Calculated properties

formula, space group, method, volume [Å³/atom]
In2ScAlO6 (indium scandium aluminum oxide), P4/mmm, PBE, 11.9